Calculations on Fe$_2$CuSe$_4$ (Fd$\bar{3}$m) with r²SCAN yield an average atomic basin volume of copper from Bader analysis of 14.8 Å^3, an average atomic basin volume of iron from Bader analysis of 10.8 Å^3 and an average atomic basin volume of selenium from Bader analysis of 25.2 Å^3.
With r²SCAN, we obtain for CuZrMgSc (P4mm) an average atomic basin volume of scandium from Bader analysis of 12.7 Å^3, an average atomic basin volume of magnesium from Bader analysis of 8.7 Å^3, an average atomic basin volume of zirconium from Bader analysis of 31.5 Å^3 and an average atomic basin volume of copper from Bader analysis of 26.0 Å^3.
With r²SCAN, we obtain for Sn$_7$Cu$_2$Ba$_6$ (C2/m) an average atomic basin volume of barium from Bader analysis of 30.6 Å^3, an average atomic basin volume of copper from Bader analysis of 19.5 Å^3 and an average atomic basin volume of tin from Bader analysis of 40.2 Å^3.
Calculations on Cr2Ru5 (C2/c) with r²SCAN yield an average atomic basin volume of chromium from Bader analysis of 10.0 Å^3 and an average atomic basin volume of ruthenium from Bader analysis of 14.7 Å^3.
Calculations on InRb$_5$Br$_6$ (C2/m) with r2SCAN+rVV10 yield an average atomic basin volume of rubidium from Bader analysis of 29.5 Å^3, an average atomic basin volume of indium from Bader analysis of 33.8 Å^3 and an average atomic basin volume of bromine from Bader analysis of 47.3 Å^3.
With r²SCAN, we obtain for RbB$_3$O$_5$ (C2/c) an average atomic basin volume of rubidium from Bader analysis of 24.2 Å^3, an average atomic basin volume of boron from Bader analysis of 1.3 Å^3 and an average atomic basin volume of oxygen from Bader analysis of 13.9 Å^3.
With r2SCAN+rVV10, we obtain for SnBaCl$_6$ (Cc) an average atomic basin volume of barium from Bader analysis of 27.8 Å^3, an average atomic basin volume of tin from Bader analysis of 12.3 Å^3 and an average atomic basin volume of chlorine from Bader analysis of 30.7 Å^3.
Calculations on SnZn$_2$Ag$_4$ (I4/mmm) with r²SCAN yield an average atomic basin volume of silver from Bader analysis of 18.7 Å^3, an average atomic basin volume of zinc from Bader analysis of 14.5 Å^3 and an average atomic basin volume of tin from Bader analysis of 23.1 Å^3.
Calculations on IrRuBiBa$_3$O$_9$ (Cc) with r²SCAN yield an average atomic basin volume of barium from Bader analysis of 23.1 Å^3, an average atomic basin volume of bismuth from Bader analysis of 15.8 Å^3, an average atomic basin volume of ruthenium from Bader analysis of 9.7 Å^3, an average atomic basin volume of iridium from Bader analysis of 11.8 Å^3 and an average atomic basin volume of oxygen from Bader analysis of 13.2 Å^3.
Calculations on GaInN$_2$ (Pmc2$_1$) with r²SCAN yield an average atomic basin volume of indium from Bader analysis of 14.8 Å^3, an average atomic basin volume of gallium from Bader analysis of 9.7 Å^3 and an average atomic basin volume of nitrogen from Bader analysis of 14.4 Å^3.
With r2SCAN+rVV10, we obtain for CaAg2BiSb (P4/nmm) an average atomic basin volume of calcium from Bader analysis of 16.7 Å^3, an average atomic basin volume of silver from Bader analysis of 24.0 Å^3, an average atomic basin volume of bismuth from Bader analysis of 32.0 Å^3 and an average atomic basin volume of antimony from Bader analysis of 33.1 Å^3.
With r2SCAN+rVV10, we obtain for La$_4$PTe$_3$ (I4/mmm) an average atomic basin volume of lanthanum from Bader analysis of 24.3 Å^3, an average atomic basin volume of phosphorus from Bader analysis of 36.1 Å^3 and an average atomic basin volume of tellurium from Bader analysis of 41.7 Å^3.
With r²SCAN, we obtain for Ga$_2$H$_3$P$_3$O$_9$ (P6$_3$/m) an average atomic basin volume of gallium from Bader analysis of 6.8 Å^3, an average atomic basin volume of hydrogen from Bader analysis of 10.6 Å^3, an average atomic basin volume of phosphorus from Bader analysis of 3.6 Å^3 and an average atomic basin volume of oxygen from Bader analysis of 15.3 Å^3.
With r2SCAN+rVV10, we obtain for C$_{16}$H$_{18}$Cs$_2$N$_4$O$_{12}$V$_2$ (P$\bar{1}$) an average atomic basin volume of cesium from Bader analysis of 35.1 Å^3, an average atomic basin volume of vanadium from Bader analysis of 7.5 Å^3, an average atomic basin volume of carbon from Bader analysis of 9.7 Å^3, an average atomic basin volume of oxygen from Bader analysis of 17.4 Å^3, an average atomic basin volume of nitrogen from Bader analysis of 13.3 Å^3 and an average atomic basin volume of hydrogen from Bader analysis of 4.3 Å^3.
With r²SCAN, we obtain for CaSr$_2$PN (P4/mmm) an average atomic basin volume of strontium from Bader analysis of 19.6 Å^3, an average atomic basin volume of calcium from Bader analysis of 15.2 Å^3, an average atomic basin volume of phosphorus from Bader analysis of 47.0 Å^3 and an average atomic basin volume of nitrogen from Bader analysis of 19.3 Å^3.
Calculations on Pb2UCl8 (C2/m) with r2SCAN+rVV10 yield an average atomic basin volume of lead from Bader analysis of 23.8 Å^3, an average atomic basin volume of uranium from Bader analysis of 19.1 Å^3 and an average atomic basin volume of chlorine from Bader analysis of 32.0 Å^3.
Calculations on CsMn(PO4)2 (C2/m) with r2SCAN+U yield an average atomic basin volume of cesium from Bader analysis of 36.3 Å^3, an average atomic basin volume of manganese from Bader analysis of 6.5 Å^3, an average atomic basin volume of phosphorus from Bader analysis of 2.9 Å^3 and an average atomic basin volume of oxygen from Bader analysis of 15.5 Å^3.
With r2SCAN+rVV10, we obtain for C$_3$H$_{10}$NO$_3$P (P2$_1$) an average atomic basin volume of carbon from Bader analysis of 9.0 Å^3, an average atomic basin volume of hydrogen from Bader analysis of 4.9 Å^3, an average atomic basin volume of phosphorus from Bader analysis of 3.5 Å^3, an average atomic basin volume of oxygen from Bader analysis of 17.7 Å^3 and an average atomic basin volume of nitrogen from Bader analysis of 13.1 Å^3.
Calculations on SnIn$_3$Ba$_2$ (Pmm2) with r²SCAN yield an average atomic basin volume of barium from Bader analysis of 31.7 Å^3, an average atomic basin volume of indium from Bader analysis of 36.9 Å^3 and an average atomic basin volume of tin from Bader analysis of 41.1 Å^3.
Calculations on HfZr3C3N (R3m) with r²SCAN yield an average atomic basin volume of hafnium from Bader analysis of 11.2 Å^3, an average atomic basin volume of zirconium from Bader analysis of 11.4 Å^3, an average atomic basin volume of carbon from Bader analysis of 14.2 Å^3 and an average atomic basin volume of nitrogen from Bader analysis of 13.4 Å^3.
Calculations on Sb$_2$Te$_2$O$_7$ (C2/m) with r2SCAN+rVV10 yield an average atomic basin volume of antimony from Bader analysis of 19.6 Å^3, an average atomic basin volume of tellurium from Bader analysis of 17.1 Å^3 and an average atomic basin volume of oxygen from Bader analysis of 14.5 Å^3.
Calculations on PbCo$_6$Y$_{12}$ (Im$\bar{3}$) with r²SCAN yield an average atomic basin volume of yttrium from Bader analysis of 20.1 Å^3, an average atomic basin volume of cobalt from Bader analysis of 26.4 Å^3 and an average atomic basin volume of lead from Bader analysis of 48.5 Å^3.
Calculations on Al$_{16}$Ir$_7$Sc$_6$ (Fm$\bar{3}$m) with r²SCAN yield an average atomic basin volume of scandium from Bader analysis of 12.8 Å^3, an average atomic basin volume of iridium from Bader analysis of 38.4 Å^3 and an average atomic basin volume of aluminum from Bader analysis of 7.5 Å^3.
Calculations on IrFe$_4$Ti$_5$ (P4/mmm) with r²SCAN yield an average atomic basin volume of titanium from Bader analysis of 9.8 Å^3, an average atomic basin volume of iron from Bader analysis of 16.7 Å^3 and an average atomic basin volume of iridium from Bader analysis of 21.1 Å^3.